Computed values

crystal  space group  functional  density [g/cm³]  energy above competing phases [meV/atom]  cohesive energy [eV/atom]  states at Fermi level [per eV per atom]
CoHf3  Cmcm  r2SCAN  12.87  49  6.11  0.97